Calculated properties

Calculations on plutonium hexaboride (space group No. 221) with DFT (PBE) yield a density of 7.40 g/cm³, an energy above competing phases of -3 meV/atom, a cohesive energy of 6.24 eV/atom and a states at Fermi level of 0.52 per eV per atom. As measured, it has a density of 7.31 g/cm³ (X-ray).
Calculations on IIrSe (space group No. 131) with rev-vdW-DF2 yield a density of 8.42 g/cm³ and a states at Fermi level of 0.125 per eV per atom.